Computed values

BaIn2 (Imma) (r2SCAN structure, axes a < b < c) was studied in r²SCAN with spin–orbit coupling, where its G/A (ballistic) across (001) equals 0.103 ×10¹⁵ S/m², its G/A (ballistic) across (100) equals 0.144 ×10¹⁵ S/m², its G/A (ballistic) across (010) equals 0.0927 ×10¹⁵ S/m², its G/A (ballistic) across (110) equals 0.137 ×10¹⁵ S/m², its G/A (ballistic) across (101) equals 0.140 ×10¹⁵ S/m² and its G/A (ballistic) across (011) equals 0.104 ×10¹⁵ S/m².
An O atom (in C6H5CoO; bonded to C) of the adsorbed product of the step CoCp(CO)2 → Co(C5H5)(CO)* + CO* on clean Ir(111) surface (coverage 0.98 per nm²) was studied in r²SCAN+rVV10 (remark: the product may have lower forms), where its O-C bond distance equals 1.18 Å and its height above the topmost non-hydrogen atom of the adsorbate-free surface equals 2.9 Å.